DFT results

| Formula | Symmetry | Case | Theory | Remark | Result |
|---|---|---|---|---|---|
| Sc12ZnIn3 | P4/mmm | Sn_In center (site 2 of 2), 1 in 6 | DFT-HSE06 | doubtful: it includes the strain energy of another functional's geometry | energy of substitution -0.47 eV |
| Cs3SbTe3 | R3m | - | r2SCAN+rVV10 | - | reciprocal of the direction-averaged inverse hole effective mass 1.203 m_0 |
| RuCu2Al6(11-20) slab | P-3m1 | 8.1 Å film | DFT-r2SCAN | - | average distance from each atom to its closest neighbor 2.446 angstrom; film thickness (nucleus to nucleus) 6.284 angstrom; shortest nearest-neighbor distance 2.416 angstrom |
| InSbSe3(100) slab | Pnma | 10.1 Å film | DFT-r2SCAN | - | IP 5.80 eV |
| Zr4Pd3PtSnGeSi2 | Cm | - | DFT-PBEsol | - | conduction-band effective mass 0.63 m_0 |
| Hf3AuCu2Zn3 | P-62m | - | DFT-PBEsol | - | enthalpy of formation -0.30 eV/atom |
| BaIrAlO6(11-20) slab | P312 | 7.6 Å film | DFT-PBEsol | - | work function Φ 5.74 eV |
| SrCuNiP2 | I-4m2 | - | SevenNet-l3i5 (machine-learned potential) | - | lowest optical phonon frequency at Γ (imaginary shown as negative) 92.67 1/cm |
| rhombohedral KNbO3 | R3m | Br substituting for O, 1 in 21 | DFT-r2SCAN | - | lattice parameter a 5.887 angstrom; c 7.088 angstrom; mean distance between the dopant and its 2 nearest neighbours 2.636 angstrom; ΔV_atom/V_atom 5.040 % |
| Sr3Ni4Sb4 | I-42m | - | DFT-HSE06 | - | near-Fermi-level density of states (DOS, window half-width ≈ 0.4 eV) 0.392 states/eV per atom |
| ZrWCoSi2(100) slab | I-4m2 | 3.7 Å film | DFT-HSE06 | doubtful: it includes the strain energy of another functional's geometry | E_surf 2.25 J/m2 |
| Hf2SnSe6 | P-31m | free-standing 2D crystal, 1 layer | HSE12 | - | EA 5.43 eV |